First-principles data

Q: What does PBEsol give for EuPd5 (space group P6/mmm)?
A: The spin polarization ratio near the Fermi energy is 67.09 % and the maximum site-projected spin moment is 6.404 Bohr magnetons.

Q: What does rev-vdW-DF2 give for ZrVS2Se2 (space group P-3m1) (+2% isotropic strain within the (0001) plane)?
A: The spin polarization ratio near the Fermi energy is 70.19 %, the maximum site-projected spin moment is 1.178 Bohr magnetons, the elastic strain energy is 6.532 meV/atom and the ⟨σ_∥⟩ (tension positive) is 2.501 GPa.

Task: estimate the r2SCAN result for V5Ru4Co (space group P4/mmm).
Answer: spin polarization ratio near the Fermi energy 69.69 % and maximum site-projected spin moment 1.506 Bohr magnetons

Task: estimate the r²SCAN+D3(BJ) result for TiNb3S4Se4 (space group P3m1) (P = 1.5 GPa).
Answer: spin polarization ratio near the Fermi energy -35.19 % and maximum site-projected spin moment 0.531 Bohr magnetons

Q: What does LDA give for Pt4NiCd (space group P4/mmm) (remark: doubtful)?
A: The spin polarization ratio near the Fermi energy is -14.64 %.

Q: What does r2SCAN give for Rb2CsRuF6 (space group Fm-3m)?
A: The spin polarization ratio near the Fermi energy is -100 % and the maximum site-projected spin moment is 0.838 Bohr magnetons.

Task: estimate the LDA result for IrTl2SbO8 (space group Cmmm) (remark: doubtful: the smearing may have much effect on the result).
Answer: spin polarization ratio near the Fermi energy 8.25 % and maximum site-projected spin moment 0.359 Bohr magnetons

Task: estimate the PBEsol result for Hf2Mn3Fe (space group R-3m) (+2.25% isotropic strain within the (10-10) plane).
Answer: spin polarization ratio near the Fermi energy 4.97 %, maximum site-projected spin moment 1.539 Bohr magnetons and ⟨σ_∥⟩ (tension positive) 6.185 GPa

Task: estimate the PBEsol result for MgLaFe2Sb2 (space group P-3m1) (remark: doubtful).
Answer: spin polarization ratio near the Fermi energy -40.79 %

Q: What does PBEsol give for RbPrSe2 (space group R-3m) ((10-10) biaxial strain, ε_∥ = +2.4%, ε_⊥ = 0)?
A: The spin polarization ratio near the Fermi energy is 100 %, the maximum site-projected spin moment is 1.953 Bohr magnetons and the ⟨σ_∥⟩ (tension positive) is 1.692 GPa.

Task: estimate the r2SCAN result for CaRh2O6 (space group P-31m).
Answer: spin polarization ratio near the Fermi energy -97.30 % and maximum site-projected spin moment 0.976 Bohr magnetons

Task: estimate the PBEsol result for Fe6In2SnPb3 (space group Imm2) (at 3 GPa) (remark: not the ground state).
Answer: spin polarization ratio near the Fermi energy -37.50 % and maximum site-projected spin moment 1.924 Bohr magnetons